Simulation summary

According to r²SCAN, Ti3Mn (space group Pm-3m) (remark: doubtful: the cell is unstable against strain in DFT) has an elastic constant C11 of 97.32 GPa, an elastic constant C12 of 100.1 GPa and an elastic constant C44 of 76.89 GPa.
At the PET-OMAD-S (machine-learned potential) level, LiCaSn (space group P63/mmc) shows an elastic constant C11 of 44.57 GPa, an elastic constant C12 of 50.69 GPa, an elastic constant C13 of 2.20 GPa, an elastic constant C33 of 101.4 GPa and an elastic constant C44 of 13.05 GPa.
According to PET-OMat-S (machine-learned potential), FePtCo (space group P3m1) has an elastic constant C11 of 282.4 GPa, an elastic constant C12 of 115.6 GPa, an elastic constant C13 of 132.1 GPa, an elastic constant C33 of 318.4 GPa and an elastic constant C44 of 4.83 GPa.
At the PET-OMAD-S (machine-learned potential) level, SbAl2NP2 (space group I-4m2) shows an elastic constant C11 of 124.3 GPa, an elastic constant C12 of 49.91 GPa, an elastic constant C13 of 79.75 GPa, an elastic constant C33 of 120.7 GPa and an elastic constant C44 of -219.4 GPa.